DFT results

BiInSb$_6$Te$_{12}$ (P1) by r2SCANh (remark: doubtful) => calculated widest gap near the Fermi level 0.528 eV, calculated gap between filled and empty levels 0.528 eV
Sr$_5$PtAg$_2$ (C2/c), Cd on the Ag site, 25% Cd-doped by DFT (r2SCAN) => lattice constant a 18.51 Å, lattice constant b 7.599 Å, lattice constant c 8.473 Å, mean distance from the doped site to its 8 nearest neighbours 3.527 Å, change in volume per atom 1.559 %
RbNaCuP (P2$_1$/m), neutral Cu vacancy, 32-atom supercell by DFT (LDA) (remark: doubtful: the moment doesn't fit the electron count, so bands are partly filled on this k-mesh) => net spin moment of the cell 0.522 μB, largest spin moment on one atom 0.124 μB
Al$_7$SiP$_6$As$_2$ (Imm2), far configuration by SCAN+rVV10 (remark: doubtful: it includes the strain energy of another functional's geometry) => interaction energy of the pair (negative for attraction) 0.021 eV
La$_2$Cu$_2$Ga (C2/m), Ag on the Cu site, 1 out of 14 by hybrid DFT (HSE06) (remark: doubtful: the cells may differ in a second way, such as a distortion that only some of them made, so their differences needn't come from the stated change) => density of states within about 0.4 eV of the Fermi level 0.642 states/eV per atom
Cs2ZrCl4Br2 (C2/m), neutral Br vacancy, 36-atom cell by DFT-PBEsol => net spin moment of the cell 1 μB, largest spin moment on one atom 0.219 μB
SrIrGe$_3$ (I4mm) by DFT-PBEsol => density of states within about 0.4 eV of the Fermi level 0.359 states/eV per atom
MnCo$_5$ (P4/mmm), (110) slab, 3.4 Å slab by PET-OMat-S (machine-learned potential) => surface energy 2.5 J/m²